Computed values

At the DFT-LDA level, the (100) surface of SrCa2Zn2 in I4/mmm (9.8 Å film) shows a WF of 2.9 eV.
According to HISS, a (10-10) film of Y2Pt4InAl (about 8 Å thick, with Co for the outermost Pt) has a net magnetization of 0.5 μ_B/atom.